Simulation summary

[SevenNet-l3i5 (machine-learned potential)] NiCu4Al2 (No. 166), uniaxial strain ∥ [11-20]: +2.4%, transverse dimensions constant: elastic strain energy = 4.156 meV/atom, uniaxial stress (+ tensile, − compressive) = 4.220 GPa
[MACE-MPA-0 (machine-learned potential)] orthorhombic NdGaO3, +3% (001) biaxial strain: elastic strain energy = 16.30 meV/atom, average in-plane stress (tensile positive) = 6.869 GPa
[SevenNet-l3i5 (machine-learned potential)] CrNbCN (No. 123), +1.6% (001) biaxial strain: elastic strain energy = 10.37 meV/atom, average in-plane stress (tensile positive) = 9.885 GPa
[PET-OMat-S (machine-learned potential)] Ba2CoAuN (No. 123), -1% (001) biaxial strain: elastic strain energy = 1.977 meV/atom, average in-plane stress (tensile positive) = -1.325 GPa
[MACE-MPA-0 (machine-learned potential)] Ag2SnS2Te (No. 36), uniaxial strain ε = +1% along [100]: elastic strain energy = 0.293 meV/atom, uniaxial stress (+ tensile, − compressive) = 0.349 GPa
[r²SCAN+D4] C18H4Cl4As4S4 (No. 2), uniaxial strain ε = +3% along [001]: elastic strain energy = 1.550 meV/atom, uniaxial stress (+ tensile, − compressive) = 1.089 GPa
[DFT-PBEsol] CsNaBr2 (No. 129), under biaxial strain of +1.5% in the (001) plane, other dimensions fixed: elastic strain energy = 1.673 meV/atom, average in-plane stress (tensile positive) = 0.483 GPa
[SevenNet-l3i5 (machine-learned potential)] CuVO3 (No. 204), under biaxial strain of -3% in the (001) plane, other dimensions fixed: elastic strain energy = 26.41 meV/atom, average in-plane stress (tensile positive) = -15.85 GPa
[MACE-MPA-0 (machine-learned potential)] Ba2Ir3O8 (C2/m), +2.4% biaxial strain in the (001) plane, other dimensions held: elastic strain energy = 10.53 meV/atom, average in-plane stress (tensile positive) = 4.305 GPa
[GFN1-xTB (tight binding)] B5N3As2 (Cm), +2% biaxial strain in the (001) plane, other dimensions held: elastic strain energy = 12.24 meV/atom, average in-plane stress (tensile positive) = 10.74 GPa
[EAM (force field)] Ag4Al3 (No. 107), -1.2% (001) biaxial strain: elastic strain energy = 1.517 meV/atom, average in-plane stress (tensile positive) = -1.233 GPa
[SevenNet-l3i5 (machine-learned potential)] Zr12AlGaO2 (No. 148), +0.5% (0001) biaxial strain: elastic strain energy = 0.497 meV/atom, average in-plane stress (tensile positive) = 0.768 GPa
[DFT-r2SCAN] HfScIr2 (P42/mmc), +3.6% uniaxial strain along [100]: elastic strain energy = -6.568 meV/atom, uniaxial stress (+ tensile, − compressive) = 1.623 GPa
[MACE-MPA-0 (machine-learned potential)] Li4CdN2 (No. 12), +1.2% (0001) biaxial strain: elastic strain energy = 1.231 meV/atom, average in-plane stress (tensile positive) = 1.402 GPa
[DFT-r2SCAN] Ru5Rh (C2/m), -1.2% biaxial strain in the (001) plane (remark: doubtful): elastic strain energy = 7.904 meV/atom
[rVV10] TiCl2 (Fmm2), -0.5% biaxial strain in the (010) plane: elastic strain energy = 0.493 meV/atom, average in-plane stress (tensile positive) = -0.808 GPa
[PET-OMat-S (machine-learned potential)] MgTa2O6 (P42/mnm), +3% uniaxial strain along [110]: elastic strain energy = 10.50 meV/atom, uniaxial stress (+ tensile, − compressive) = 9.316 GPa
[rev-vdW-DF2] ZrS2I2 (No. 2), +1.5% (001) biaxial strain: elastic strain energy = 2.436 meV/atom, average in-plane stress (tensile positive) = 0.887 GPa
[GAM] stannite Cu2ZnGeSe4 (I-42m), +3% uniaxial strain along [110], other dimensions held: elastic strain energy = 4.915 meV/atom, uniaxial stress (+ tensile, − compressive) = 2.307 GPa
[DFT-PBEsol] ZnTl3AsSe4 (No. 1), +0.5% (001) biaxial strain: elastic strain energy = 0.201 meV/atom, average in-plane stress (tensile positive) = 0.259 GPa
[PET-MAD-S 1.6+D3(BJ) (machine-learned potential)] In2AlGaSe6 (No. 160), uniaxial strain ε = +0.75% along [11-20]: elastic strain energy = 0.334 meV/atom, uniaxial stress (+ tensile, − compressive) = 0.576 GPa
[PET-MAD-S 1.6 (machine-learned potential)] Hf3Ta2N5 (No. 12), +1.2% (001) biaxial strain: elastic strain energy = 4.377 meV/atom, average in-plane stress (tensile positive) = 5.090 GPa
[DFT (LDA)] CsSrH3 (No. 221), uniaxial strain ε = +2% along [001]: elastic strain energy = 1.277 meV/atom, uniaxial stress (+ tensile, − compressive) = 0.987 GPa
[SevenNet-0+D3(BJ) (machine-learned potential)] Cs2UO2Cl4 (No. 12), +2.25% (001) biaxial strain: elastic strain energy = 1.915 meV/atom, average in-plane stress (tensile positive) = 0.443 GPa
[DFT-PBEsol] Sr2Si3 (Cmcm), -2.4% biaxial strain in the (001) plane: elastic strain energy = 8.035 meV/atom, average in-plane stress (tensile positive) = -2.301 GPa
[PET-OMat-S (machine-learned potential)] La2Fe2O3S2 (I4/mmm), +2.4% uniaxial strain along [110], other dimensions held: elastic strain energy = 5.511 meV/atom, uniaxial stress (+ tensile, − compressive) = 4.293 GPa
[DFT-r2SCAN] In6S7 (No. 11), uniaxial strain ε = +0.8% along [010]: elastic strain energy = 0.326 meV/atom, uniaxial stress (+ tensile, − compressive) = 0.598 GPa
[DFT-r2SCAN] Ru3Co3Ni (No. 107), -4.5% (001) biaxial strain (remark: doubtful): elastic strain energy = 42.94 meV/atom, average in-plane stress (tensile positive) = -14.50 GPa
[PET-OMat-S (machine-learned potential)] wurtzite InN (P63mc), +1.5% biaxial strain in the (0001) plane: elastic strain energy = 4.942 meV/atom, average in-plane stress (tensile positive) = 3.306 GPa
[PET-OMAD-S (machine-learned potential)] scheelite-type HfGeO4, under biaxial strain of +2.4% in the (110) plane, other dimensions fixed: elastic strain energy = 17.42 meV/atom, average in-plane stress (tensile positive) = 10.68 GPa
[PET-OMAD-S (machine-learned potential)] Mg6TiO8 (No. 225), uniaxial strain ε = +2% along [001]: elastic strain energy = 2.343 meV/atom, uniaxial stress (+ tensile, − compressive) = 3.659 GPa
[PET-MAD-S 1.6 (machine-learned potential)] MgZrZn (P4/nmm), +4.5% shear strain between [100] and [001]: elastic strain energy = 7.022 meV/atom, shear stress σ_s = 2.511 GPa